W3Mo2Ru3 (#6) by M06-SX -> theoretical band gap 0.00 eV
La5CSe4 (#79) by hybrid DFT (HSE06) -> theoretical band gap 0.00 eV
Ca2BiI (#123), P2/m site ordering, fraction of unlike pairs = 67% by DFT-PBEsol -> theoretical band gap 0.00 eV
W3Pt (#223), cell parameters taken from Cr3Pt by DFT-PBEsol -> theoretical band gap 0.00 eV
ScGaB2O6 (#148), cell parameters taken from LuScB2O6 by hybrid DFT (HSE06) -> theoretical band gap 5.58 eV
Zr2TiCo3Cu6 (#69), (001) in-plane biaxial strain of +0.8% by DFT-PBEsol -> theoretical band gap 0.00 eV
C5H4As2O3Se2 (#2), at 2 gigapascals by evGW0@PBEsol -> theoretical band gap 2.82 eV
silicon dioxide (#182), uniaxial [0001] strain of -0.8% by RS-DDH -> theoretical band gap 9.94 eV; vs lab value: unstrained SiO2 (phase not stated): band gap = 9.0 eV (300 K)